Simulation summary

formula; space group; case; theory; remark; result
TiNbSe; P4/nmm; 2D sheet, 1-layer; MS-B86bl; doubtful: it includes the strain energy of another functional's geometry; ΔH_f -0.76 eV per atom
Na2PdNiO4; P2/m; point defect Cu_Pd, doped with 25% copper; DFT (r2SCAN); -; "cell parameter a 5.294 Å; cell parameter along the b axis 3.014 Å; c-axis lattice parameter 5.512 Å; average distance from the dopant site to its 6 nearest neighbors 2.035 Å; volume change per atom -1.552 %"
CsY2F7; Cmmm; neutral F vacancy (site 3 of 3), 40-atom cell, from the pure elements; DFT (r2SCAN); -; E_f 6.79 eV
Ga2Al3BN6; R3; neutral Al vacancy, 48-atom cell; hybrid DFT (HSE06); -; "theoretical max. energy gap near E_F 2.141 eV; theoretical gap between the highest occupied and lowest unoccupied levels 1.478 eV; M_tot per cell 3 μB; largest on-site spin moment 0.590 μB"
L12 Pt3Sn; Pm-3m; W substituting for Sn, 1 in 8; DFT-PBEsol; -; density of states within about 0.4 eV of the Fermi energy 0.467 states/eV per atom
Sc2GaAl2N5; Imm2; point defect Ga_i⁰, 50 atoms/cell; hybrid DFT (HSE06); -; "theoretical max. energy gap near E_F 1.503 eV; theoretical gap between the highest occupied and lowest unoccupied levels 0.000 eV"
CaY2HfP4; P2/m; point defect Nb_Hf, 1 of 4 replaced; DFT (r2SCAN); -; substitution energy 1.71 eV
chalcopyrite ZnGeP2; -; point defect Ti_Ge, 1 of 8 replaced; SG4; -; substitution energy -0.14 eV
InGa3Sb4; Pm; point defect Si_Ga (site 2 of 3), 1 of 12 replaced; DFT (LDA); doubtful: it includes the strain energy of another functional's geometry; substitution energy 1.19 eV
Au7Ag2In2; C2/m; (1 1 0)-oriented surface, 6.2 Å thin film; DFT (r2SCAN); doubtful: the cells may differ in a second way, such as a distortion that only some of them made, so their differences needn't come from the stated change; WF 4.61 eV
TlCdSbBr6; P312; point defect V_Br⁰, 27 atoms/cell; DFT-PBEsol; -; "M_tot per cell 1 μB; largest on-site spin moment 0.411 μB"
Zn3Se2Te; I-4m2; (1 0 0)-oriented surface, 8.2 Å thin film; N12; -; E_vac − E_CBM 3.49 eV
Ca6PdBi2; -; (10-10) surface slab, film thickness ~7 Å, plane indexed on the ordered lattice, Mg replacing the outermost Ca atoms; hybrid DFT (HSE06); doubtful: this k-mesh is coarse for a metal; WF 3.83 eV
MgCd5S2Se4; R3; In substituting for Cd (next to 1 S and 3 Se), 1 in 10; hybrid DFT (HSE06); doubtful; "M_tot per cell 0.500 μB; largest on-site spin moment 0.155 μB"
Ti2Rh6B; Fm-3m; (111) surface, 4.5 Å film; BLYP; -; density of states within about 0.2 eV of the Fermi energy 1.403 states/eV per atom
MgMn2Rh3; P4/mmm; point defect Rh_Mn⁰, 24 atoms/cell; SOGGA; doubtful; M_tot per cell 28.16 μB
Rb2OsF6; P-3m1; point defect F_i⁰, relative to the pure elements, supercell of 27 atoms; DFT (LDA); doubtful: it includes the strain energy of another functional's geometry; E_f -2.49 eV
TaNb3Fe8; R3m; point defect Al_Fe (site 2 of 4), 1 of 32 replaced; DFT-PBEsol; -; substitution energy -0.52 eV
SnGe3C2; P3m1; point defect Ge_i⁰, relative to the pure elements, supercell of 24 atoms; hybrid DFT (HSE06); doubtful: it includes the strain energy of another functional's geometry; E_f 3.60 eV
AgMnSnSe4; Imma; point defect V_Mn⁰, 28 atoms/cell; HISS; -; "M_tot per cell 8.925 μB; largest on-site spin moment 4.069 μB"
HfTa2Se6; C2/m; 2D sheet, 1-layer; rVV10; -; cleavage energy 0.46 J m-2
TaPd; P4/nmm; point defect Pt_Pd, 1 of 16 replaced; hybrid DFT (HSE06); -; density of states within about 0.4 eV of the Fermi energy 0.385 states/eV per atom
MnGa2Se4; I-4; Ge substituting for Ga (site 2 of 2), 10% Ge; DFT (LDA); -; "M_tot per cell 24 μB; largest on-site spin moment 4.641 μB"
Nb2AuC; R-3m; point defect Cd_Au, 1 of 7 replaced; DFT-PBEsol; -; density of states within about 0.4 eV of the Fermi energy 0.518 states/eV per atom
stannite Cu2ZnSnS4; -; point defect Pt_Sn, 1 of 4 replaced; hybrid DFT (HSE06); doubtful: it includes the strain energy of another functional's geometry; substitution energy 2.66 eV
ScAu2Zn; Fm-3m; point defect Nb_Sc, doped with 12.5% niobium; DFT (r2SCAN); -; "cell parameter a 6.517 Å; average distance from the dopant site to its 8 nearest neighbors 2.789 Å; volume change per atom -0.436 %"
SrAgIn2Sn; I4mm; -; HISS; -; density of states within about 0.4 eV of the Fermi energy 0.189 states/eV per atom
Zr4AuGaN2; P-6m2; -; DFT (r2SCAN); -; "cell parameter a 3.287 Å; c-axis lattice parameter 13.95 Å; density ρ 8.390 g/cm^3; avg. NN distance r_NN 2.437 Å; shortest interatomic distance d_min 2.268 Å"
MoAl5; P6322; point defect Ir_Al (site 2 of 3), 1 of 40 replaced; r²SCAN+SOC; -; density of states within about 0.4 eV of the Fermi energy 0.270 states/eV per atom
SrPt2GaAl; I-4m2; (1 0 0)-oriented surface, 4.2 Å thin film; TM; doubtful; density of states within about 0.2 eV of the Fermi energy 0.652 states/eV per atom
CuZn2Al; Pmmn; (1 0 0)-oriented surface, 8.6 Å thin film; DFT (LDA); -; theoretical bandgap energy 0.00 eV
HfZrSi2; Amm2; point defect As_Si (next to 4 Hf, 2 Si and 3 Zr), 1 of 12 replaced; SCAN; doubtful: it includes the strain energy of another functional's geometry; substitution energy 0.42 eV